[DFT-r2SCAN] Co2Hf3Si4 [No. 12]: mean nearest-neighbour (NN) distance of cobalt for a coordination number of 4 = 2.256 Å